DFT results

When Ni2Sn2Sb (space group P-1, No. 2) is calculated with PBEsol, the lattice constant a is 3.980 Å, the lattice constant b is 5.139 Å and the lattice constant c is 9.090 Å. We ran PBEsol+U on substitutional Mn on the Sc site in orthorhombic perovskite ScAlO3 (on 1 of 8 sublattice sites) and found that its net spin moment of the cell is 4 μB and its largest spin moment on one atom is 3.971 μB. When Pd substituting for Al (6-fold site) in δ-Al3Ni2 (space group P-3m1) (1 in 18) is calculated with r2SCAN+rVV10, the density of states within about 0.4 eV of the Fermi level is 0.355 states/eV per atom. We ran r2SCAN+SOC on the (11-20) surface of Pd2AsTe (space group P-6m2, No. 187) (film 9.9 angstroms in thickness) and found that its work function is 4.88 eV. We ran PET-OMat-S (machine-learned potential) on CaPdAs (space group Amm2, No. 38) and found that its volume is 21.5 Å³/atom. We ran r²SCAN on the (10-10) surface of Y3ZnGa2 (space group P-3m1, No. 164) (film 4.3 angstroms in thickness) and found that its work function is 3.23 eV. We ran optB88-vdW on the (001) surface of RuRh5Al6 (space group Immm, No. 71) (film 12.6 angstroms in thickness) and found that its density of states within about 0.2 eV of the Fermi level is 0.351 states/eV per atom. When substitutional Mn on the Co site (6-fold site) in inverse spinel NiCo2O4 (space group Imma, No. 74) (on 1 of 8 sublattice sites) is calculated with r²SCAN, the density of states within about 0.4 eV of the Fermi level is 0.349 states/eV per atom, the spin polarisation near the Fermi level is 32.68 %, the net spin moment of the cell is 20 μB and the largest spin moment on one atom is 2.757 μB. We ran r²SCAN on the (11-20) surface of BaAg2 (space group P6/mmm, No. 191) (film 12.0 angstroms in thickness) and found that its density of states within about 0.2 eV of the Fermi level is 0.357 states/eV per atom. When Sr4Zn4Bi3AsF4 (space group I4mm, No. 107) is calculated with r2SCAN+D3(BJ), the calculated band gap is 0.30 eV. When HfSnPtSe6 (space group R3, No. 146) is calculated with SOGGA (remark: doubtful: it includes the strain energy of another functional's geometry), the formation energy is -0.61 eV/atom. When CaLaAuCu (space group F-43m, No. 216) is calculated with HSE06, the density of states within about 0.4 eV of the Fermi level is 0.567 states/eV per atom. We ran HSE06 on HfTiTaPd (space group P4mm, No. 99) and found that its density of states within about 0.4 eV of the Fermi level is 0.695 states/eV per atom. When Sc3TeSe (space group P21/m) is calculated with PBEsol, the volume is 21.6 Å³/atom. When a (11-20) slab of GdPtP (≈10 Å thick, Gd → La substitution at the outermost Gd sites) is calculated with PBEsol+U+D3(BJ), the calculated band gap is 0.00 eV. We ran vdW-DF2 on the (001) surface of CaPdIn2 (space group Cmcm, No. 63) (film 7.7 angstroms in thickness) and found that its work function is 3.80 eV. We ran HSE06 on the (100) surface of Hg5SeTe4 (space group I-4) (5.1 Å film) and found that its calculated smallest direct gap is 2.676 eV. When the (100) surface of AgInSn3 (space group C2/m) (9.2 Å film) is calculated with r2SCAN+SOC, the work function is 4.01 eV. We ran HSE06 on La2In2Zn2TeSe5 (space group Pm, No. 6) and found that its transverse speed of sound in a polycrystal is 1.597 km/s and its elastic Debye temperature is 165.2 K. We ran PBEsol+DMFT on a neutral Ni-on-Mn antisite defect in MnNi6Zn (space group P4/mmm, No. 123) (32-atom host supercell) and found that its largest lasting moment of a d shell in the paramagnet is 3.429 μB and its largest instantaneous moment of a d shell is 3.615 μB. We ran PBEsol on Sc2Ti2Ge2N (space group I4/mmm, No. 139) and found that its volume is 16.0 Å³/atom. We ran r2SCAN+D3(BJ) on a neutral S-on-W antisite defect (next to 6 Se) in WVS2Se2 (space group P3m1, No. 156) (36-atom host supercell) and found that its density of states within about 0.4 eV of the Fermi level is 0.306 states/eV per atom, its spin polarisation near the Fermi level is -26.79 %, its net spin moment of the cell is 5.774 μB and its largest spin moment on one atom is 0.989 μB. We ran r²SCAN on a neutral Se vacancy (next to 1 Mn and 2 Pt) in a sheet of MnPt2Se6 (27-atom host supercell) and found that its electron affinity is 5.37 eV. We ran PBEsol on the (11-20) surface of Al2PSb (space group R3m, No. 160) (film 6.2 angstroms in thickness) and found that its surface energy is 0.71 J/m2.